Heusler TaCo2Sn by LDA (VWN) (remark: doubtful: the smearing may have much effect on the result) → net spin moment 0.3 Bohr magnetons per atom